Task: estimate the harmonic transition-state theory on rev-vdW-DF2 result for the dissociation of adsorbed SiH₂OH into adsorbed SiHOH and H on Mo(110) (remark: this method missed its lab check on barriers).
Answer: log10 k_fwd (s⁻¹) at 200 °C 12.9, log10 k_fwd (s⁻¹) at 300 °C 13.0, log10 k_fwd (s⁻¹) at 400 °C 13.1 and log10 of the backward rate constant in site⁻¹ s⁻¹ at 300 °C and unit coverages 8.7

Task: estimate the harmonic transition-state theory on r2SCAN+rVV10//rev-vdW-DF2 result for the reaction Ru(chd)* → Ru(cyclo[CH2CHCHCHCHCH])* + H* on Ru(10-11) (chd: 1,3-cyclohexadiene) (remark: the same calculation in rev-vdW-DF2 missed its lab check on barriers; the barrier may be too low, as DFT didn't follow the whole path).
Answer: log10 k_fwd (s⁻¹) at 200 °C 7.3, log10 k_fwd (s⁻¹) at 300 °C 8.4, log10 k_fwd (s⁻¹) at 400 °C 9.2 and log10 of the backward rate constant in site⁻¹ s⁻¹ at 300 °C and unit coverages 0.6